{"formula": "sodium zinc tin oxide Na₂ZnSnO₄", "sg": "P2/m", "xc": "DFT (r2SCAN)", "formation energy from the elements [eV per atom]": -1.8}